When titanium tungsten ruthenium nitride (TiW2RuN4) (No. 164) is calculated with HSE, the density of states within about 0.2 eV of the Fermi level is 0.488 states/eV per atom.